Simulation summary

| formula | case | theory | remark | Cu-S bond length (6-coordinated Cu) [Å] | Ga-S bond length (6-coordinated Ga) [Å] |
|---|---|---|---|---|---|
| CuGaP<sub>2</sub>S<sub>6</sub> monolayer isostructural with monolayer CuInP<sub>2</sub>S<sub>6</sub> | uniform polarization reversal at fixed lattice, at the transition state | r²SCAN+rVV10 | not checked against measurements | 2.57 | 2.51 |